Computed values

[GGA-PBEsol] HfTa4C3N (Cm), -0.5% uniaxial strain along [100]: spectral reflectance at 589 nm = 58.75 %, n at 589 nm = 3.236, k (589 nm) = 3.666, n at 193 nm = 2.199, k (193 nm) = 1.930
[MS-PBEl] zeta′-Au5Sn, +3% shear strain between [0001] and [1-100]: spectral reflectance at 589 nm = 69.06 %, n at 589 nm = 1.796, k (589 nm) = 3.925, n at 193 nm = 1.615, k (193 nm) = 1.733
[LDA] simple hexagonal Si (P6/mmm), started as P6/mmm: spectral reflectance at 589 nm = 73.08 %, n at 589 nm = 5.072, k (589 nm) = 6.205, n at 193 nm = 0.397, k (193 nm) = 2.777 [experiment: Si (Fd-3m): refractive index = 3.5 (typical value)]
[WC] NiRu7 (P-6m2): spectral reflectance at 589 nm = 71.45 %, n at 589 nm = 4.703, k (589 nm) = 5.776, n at 193 nm = 0.708, k (193 nm) = 2.560
[MS1] Ti2TaVN2 (P4mm), -1.5% biaxial strain in the (100) plane: spectral reflectance at 589 nm = 54.36 %, n at 589 nm = 2.804, k (589 nm) = 3.179, n at 193 nm = 1.692, k (193 nm) = 2.366
[GGA-PBEsol] VBSbO (P4/nmm), on the lattice of VBAsO: spectral reflectance at 589 nm = 57.53 %, n at 589 nm = 2.808, k (589 nm) = 3.456, n at 193 nm = 1.283, k (193 nm) = 1.961
[BEEF-vdW] RhCo3Ag3Cu (P-4m2): spectral reflectance at 589 nm = 66.33 %, n at 589 nm = 2.227, k (589 nm) = 4.006, n at 193 nm = 1.069, k (193 nm) = 1.530
[vdW-DF2] BaW2O6 (P-31m): spectral reflectance at 589 nm = 8.891 %, n at 589 nm = 1.850, k (589 nm) = 0.013, n at 193 nm = 1.780, k (193 nm) = 0.551
[MS-B86bl] Ti3Rh2Cu2Al (Pmm2), +2.4% biaxial strain in the (001) plane: spectral reflectance at 589 nm = 51.87 %, n at 589 nm = 3.355, k (589 nm) = 2.986, n at 193 nm = 1.286, k (193 nm) = 2.232
[HSE06+BSE] orthorhombic MgSiN2, at 4 GPa: spectral reflectance at 589 nm = 13.04 %, n at 589 nm = 2.131
[OFR2] ordered CdSe0.5Te0.5 (Pmmn): spectral reflectance at 589 nm = 37.10 %, n at 589 nm = 4.028, k (589 nm) = 0.580, n at 193 nm = 1.097, k (193 nm) = 1.639
[GGA-PBEsol] Ti4RhCu (Cmmm): spectral reflectance at 589 nm = 64.72 %, n at 589 nm = 3.251, k (589 nm) = 4.334, n at 193 nm = 1.011, k (193 nm) = 2.411
[GGA-PBEsol] Hf4InC2Bi (P-6m2), on the lattice of Hf4InC2Sb: spectral reflectance at 589 nm = 48.87 %, n at 589 nm = 3.038, k (589 nm) = 2.732, n at 193 nm = 1.721, k (193 nm) = 2.314
[r²SCAN] Sc2Ti3N4 (P-3m1): spectral reflectance at 589 nm = 32.88 %, n at 589 nm = 2.141, k (589 nm) = 1.701, n at 193 nm = 2.090, k (193 nm) = 1.653
[GGA-PBEsol] PdPt3Ge8 (Pm-3m), on the lattice of PdPt3Sn8: spectral reflectance at 589 nm = 69.49 %, k (589 nm) = 3.921, k (193 nm) = 2.217
[MVS] Pd9CuSn2 (P4/mmm): spectral reflectance at 589 nm = 66.08 %, n at 589 nm = 2.342, k (589 nm) = 4.055, n at 193 nm = 1.235, k (193 nm) = 1.573
[GGA-PBEsol] ordered Zr0.8Ti0.2Zn (P4/mmm): spectral reflectance at 589 nm = 57.73 %, n at 589 nm = 3.407, k (589 nm) = 3.581, n at 193 nm = 1.903, k (193 nm) = 1.901
[LDA] B2 TiIr, at 8 GPa: spectral reflectance at 589 nm = 46.23 %, n at 589 nm = 3.827, k (589 nm) = 2.273, n at 193 nm = 1.134, k (193 nm) = 2.583
[r²SCAN] NbAs (Pnma): spectral reflectance at 589 nm = 48.61 %, n at 589 nm = 3.666, n at 193 nm = 2.164, k (193 nm) = 2.618
[GGA-PBEsol] AlB2-type NbB2, +3% shear strain between [11-20] and [0001]: spectral reflectance at 589 nm = 67.99 %, n at 589 nm = 2.020, k (589 nm) = 4.015, n at 193 nm = 2.458, k (193 nm) = 2.058
[GGA-PBEsol] Ru7Pt (P4/mmm): spectral reflectance at 589 nm = 75.28 %, n at 193 nm = 0.767
[GGA-PBEsol] FeNbO3 (R-3c): spectral reflectance at 589 nm = 20.98 %, n at 589 nm = 1.855, k (589 nm) = 1.113, n at 193 nm = 1.940, k (193 nm) = 1.205
[GGA-PBEsol] ZrCuGe (P4/nmm): spectral reflectance at 589 nm = 49.85 %, n at 589 nm = 3.660, k (589 nm) = 2.735, n at 193 nm = 2.019, k (193 nm) = 2.537
[GGA-PBEsol] MgLa2C2 (I4/mmm): spectral reflectance at 589 nm = 42.48 %, n at 589 nm = 2.371, k (589 nm) = 2.263, n at 193 nm = 1.688, k (193 nm) = 1.394